Simulation summary

r²SCAN+rVV10 gives IrNb$_9$S$_{20}$ in P$\bar{1}$ an iridium electric field gradient (V$_{zz}$) of 16.7 ×10²¹ V/m², an asymmetry parameter η of the Ir EFG tensor of 0.63, an Ir quadrupolar coupling constant C$_Q$ (absolute value) of 329 MHz and a highest ν$_{NQR}$(Ir) of 175 MHz.

DFT-r2SCAN predicts that Au$_{2}$CuMg in #123 has a gold electric field gradient (V$_{zz}$) of -5.68 ×10²¹ V/m².

DFT-r2SCAN predicts that La$_3$IrAg$_2$ in Cmmm has an iridium electric field gradient (V$_{zz}$) of -6.87 ×10²¹ V/m², an asymmetry parameter η of the Ir EFG tensor of 0.66, an Ir quadrupolar coupling constant C$_Q$ (absolute value) of 136 MHz and a highest ν$_{NQR}$(Ir) of 72.5 MHz.

DFT-r2SCAN gives Sr5RhAu2 in C2/c a gold electric field gradient (V$_{zz}$) of -7.82 ×10²¹ V/m², an asymmetry parameter η of the Au EFG tensor of 0.60, an Au quadrupolar coupling constant C$_Q$ (absolute value) of 103 MHz and a highest ν$_{NQR}$(Au) of 54.8 MHz.

DFT-r2SCAN gives Ca3IrAg in Fmmm an iridium electric field gradient (V$_{zz}$) of -29.2 ×10²¹ V/m², an asymmetry parameter η of the Ir EFG tensor of 0.54, an Ir quadrupolar coupling constant C$_Q$ (absolute value) of 577 MHz, a highest ν$_{NQR}$(Ir) of 302 MHz and an asymmetry parameter η of the Ag EFG tensor of 0.19.

DFT-r2SCAN predicts that NiRuIr in Imm2 has an iridium electric field gradient (V$_{zz}$) of -6.67 ×10²¹ V/m², an asymmetry parameter η of the Ir EFG tensor of 0.03, an Ir quadrupolar coupling constant C$_Q$ (absolute value) of 132 MHz and a highest ν$_{NQR}$(Ir) of 65.8 MHz.

DFT-r2SCAN gives YHgPb2 in P4/mmm a mercury electric field gradient (V$_{zz}$) of 9.51 ×10²¹ V/m², an asymmetry parameter η of the Hg EFG tensor of 0.00, a Hg quadrupolar coupling constant C$_Q$ (absolute value) of 89.0 MHz and a highest ν$_{NQR}$(Hg) of 44.5 MHz.

DFT-r2SCAN predicts that La8RuIrPd2 in P2/m has an iridium electric field gradient (V$_{zz}$) of -21.5 ×10²¹ V/m² and an asymmetry parameter η of the Ir EFG tensor of 0.84.